We ran r2SCAN+rVV10 on Cu2GeSeS2 (space group Imm2) and found that its net moment is 0.00 μB per atom.
When RbSnTe3 (space group P-1) is calculated with HSE06 with independent particles, the electronic permittivity by independent particles on HSE06's bands is 8.18 and the absorption coefficient at 193 nm on HSE06's bands is 119.74 per μm.
When Bi3PS2 (space group C2/c, No. 15) is calculated with r2SCAN+rVV10, for the best-conducting or the mean polarisation (remark: above a zero of ε1 at 1.82 eV that is too damped to count), the energy of the lowest plasmon for the best-conducting or the mean polarisation is 17.51 eV.
We ran the Boltzmann equation for a metal (r2SCAN, scaled by Ziman's formula, with PBEsol's spin-orbit correction) on Cd2Th3C (space group Cmmm, No. 65) and found that its phonon-limited resistivity at 77 K by Ziman's formula in r2SCAN, with any correction for spin-orbit coupling is 13.02 μΩ cm.
We ran r2SCAN on AlV2O4 (space group Fd-3m) and found that its energy of formation is -2.83 eV per atom.
We ran ensemble Monte Carlo (on r2SCAN's valleys corrected by HSE06, with an input set by hand) on CdSc2S4 (space group Fd-3m) (bands: hse06, direction: fastest, kelvin: 300, field: 100, length: 50, deformation: 3) (remark: with an input chosen by hand) and found that its maximum drift velocity of electrons is 1.552 10⁷ cm/s, its field at which electrons reach 90% of their maximum velocity is 120 kV/cm, its field at the electrons' peak velocity is 160 kV/cm, its fall of the electrons' velocity between the field of its maximum and twice that field is 26 %, its drift velocity of electrons at 100 kV/cm is 1.27 10⁷ cm/s and its mean energy of electrons at 100 kV/cm is 0.103 eV.
We ran r2SCAN+rVV10 on Sn2KRbO3(01-15) surface (space group R-3m, No. 166) and found that its surface energy is 0.58 J/m².
When ZnCa3O (space group R-3c, No. 167) is calculated with r2SCAN+rVV10, the volume is 21.9 Å³ per atom.
When alpha-WSnO4 is calculated with HSE06, the computed band gap is 2.11 eV. Experimentally, it has a band gap of 1.7 eV (α, orthorhombic).
When CaAl9HfO18B (space group P63/m, No. 176) is calculated with r2SCAN, the shear modulus is 131 GPa and the Young's modulus is 328 GPa.
We ran r2SCAN+rVV10 on orthorhombic inverse perovskite Sr3SiO and found that its density is 4.02 g/cm³, its energy above competing phases is -24 meV/atom and its cohesive energy is 4.23 eV/atom.
When cubic perovskite NbAgO3 is calculated with r2SCAN, the electronic permittivity by r2SCAN is 6.75.
When Li2GeO3 (space group Cmc21, No. 36) is calculated with AMSET (on r2SCAN's bands), the mobility of electrons in the photodiode is 76.6 cm²/(V s) and the mobility of holes in the photodiode is 3.2 cm²/(V s).
We ran r2SCAN0 on tetragonal LuLiF4 and found that its computed band gap is 11.39 eV. When it is measured, the band gap is 10.4 eV (scheelite, single crystal).
When γ-S3O9 is calculated with HSE06 with spin-orbit coupling, the excess of the least direct gap over the band gap by HSE06 with spin-orbit coupling is 0.00 eV and the narrowing of HSE06's band gap by spin-orbit coupling is 0.00 eV.
When Al4CdAs4S(11-4) surface (space group Cm, No. 8) is calculated with r2SCAN, the surface energy is 0.77 J/m².
We ran Boltzmann equation in r2SCAN on ordered Ga0.5Al0.5Sb (space group P-4m2, No. 115) (temperature: 300) and found that its mean lattice thermal conductivity in r2SCAN at 300 K is 43.8 W/(m K), its lattice thermal conductivity in its worst direction at 300 K by the Boltzmann equation in r2SCAN is 40.61 W/(m K), its ratio of the best direction's lattice thermal conductivity to the worst's at 300 K by the Boltzmann equation in r2SCAN is 1.12, its mean width of the phonons, as a share of their frequency, at 300 K by the Boltzmann equation in r2SCAN is 0.41 % and its share of the lattice thermal conductivity that is tunnelling between modes at 300 K by the Boltzmann equation in r2SCAN is 0.07 %.
We ran r2SCAN on Sn2CuPtLa (space group P21/m, No. 11) and found that its volume is 22.1 Å³ per atom.
We ran r2SCAN, from the Fermi surface on Hf2CP (space group P63/mmc, No. 194) and found that its mean plasma frequency is 4.57 eV.
We ran rev-vdW-DF2 on SnIn2Se4 (space group C2/m, No. 12) and found that its energy of formation is -0.46 eV per atom.
We ran r2SCAN, with independent particles on Bi4Te2Se (space group R-3m, No. 166) (gap: HSE06, wavelength: 248, period: 100, width: 30, height: 150) and found that its film's refractive index n at 248 nm is 0.69 and its film's extinction coefficient k at 248 nm is 2.12.
When BiBa6P3(10-2) surface (space group P21/m, No. 11) is calculated with r2SCAN+rVV10 (remark: perhaps lowered by a distortion), the surface energy is 0.64 J/m².
We ran the Boltzmann equation for a metal (on r2SCAN's electron-phonon coupling, with PBEsol's spin-orbit correction) on HfThN2 (space group R-3m, No. 166) and found that its mean free path of electrons at 300 K is 15.2 nm, its phonon-limited resistivity at 300 K is 11.97 μΩ cm, its resistivity at 300 K of a square wire 8 nm wide in r2SCAN, with any correction for spin-orbit coupling is 26.3 μΩ cm, its Drude lifetime of the electrons at 300 K in r2SCAN, with any correction for spin-orbit coupling is 17.7 fs, its ratio of the highest to the lowest resistivity by direction in r2SCAN, with any correction for spin-orbit coupling is 1.69 and its phonon-limited resistivity at 300 K along the best direction in r2SCAN, with any correction for spin-orbit coupling is 10.35 μΩ cm.
We ran r2SCAN on AlMg2Sc (space group P4mm, No. 99) (remark: the magnetic order is undecided) and found that its net moment is 0.11 μB per atom.
We ran r2SCAN+rVV10 on the (116) surface of Zr2Zn (space group I4/mmm) and found that its surface energy is 2.00 J/m².
We ran G0W0 from r2SCAN on IrSrAs (space group P213, No. 198) and found that its lifetime of electrons at 2 eV by G0W0 is 7.8 fs, its inelastic mean free path of electrons at 2 eV by G0W0 is 2.0 nm, its inelastic mean free path of electrons at 5 eV by G0W0 is 0.73 nm, its lifetime of holes at 2 eV by G0W0 is 8.2 fs and its inelastic mean free path of holes at 2 eV by G0W0 is 0.7 nm.
When Ga3S4 (space group Fd-3m, No. 227) is calculated with r2SCAN, the density is 4.19 g/cm³, the energy above competing phases is 189 meV/atom, the cohesive energy is 3.52 eV/atom and the states at Fermi level is 0.24 per eV per atom.
We ran r2SCAN+rVV10 on antiperovskite Ba3SnO (space group Pm-3m) and found that its density is 5.65 g/cm³, its energy above competing phases is -69 meV/atom, its cohesive energy is 4.27 eV/atom and its states at Fermi level is 0.02 per eV per atom.
We ran Boltzmann equation in r2SCAN, with Si's mass set to 72.6 on Bi2SiO5 (space group Cmc21) (temperature: 300, mass of: Si, mass: 72.6) and found that its share of the lattice thermal conductivity that is tunnelling between modes at 300 K by the Boltzmann equation in r2SCAN, with one element's mass changed is 23.86 %, its share of the heat-carrying phonons' scattering that is by four-phonon collisions at 300 K by the Boltzmann equation in r2SCAN, with one element's mass changed is 20.2 %, its free path beyond which half of the heat is carried at 300 K by the Boltzmann equation in r2SCAN, with one element's mass changed is 3.9 nm, its lattice thermal conductivity along a at 300 K by the Boltzmann equation in r2SCAN, with one element's mass changed is 1.13 W/(m K), its lattice thermal conductivity along b at 300 K by the Boltzmann equation in r2SCAN, with one element's mass changed is 1.61 W/(m K) and its lattice thermal conductivity along c at 300 K by the Boltzmann equation in r2SCAN, with one element's mass changed is 2.84 W/(m K).
When MgZnO2 (space group P3m1) is calculated with Boltzmann equation in r2SCAN, the share of the lattice thermal conductivity that is tunnelling between modes at 300 K by the Boltzmann equation in r2SCAN is 0.24 %, the ratio of the best direction's lattice thermal conductivity to the worst's at 300 K by the Boltzmann equation in r2SCAN is 1.42, the lattice thermal conductivity in its worst direction at 300 K by the Boltzmann equation in r2SCAN is 36.08 W/(m K), the mean width of the phonons, as a share of their frequency, at 300 K by the Boltzmann equation in r2SCAN is 0.86 % and the mean lattice thermal conductivity in r2SCAN at 300 K is 46.24 W/(m K).
When Ga7Na2Ge (space group P-4m2, No. 115) is calculated with r2SCAN, the density is 5.05 g/cm³, the energy above competing phases is 30 meV/atom, the cohesive energy is 2.74 eV/atom and the states at Fermi level is 0.21 per eV per atom.
When ScTi4N5 (space group I4/m) is calculated with r2SCAN, the volume is 9.8 Å³ per atom.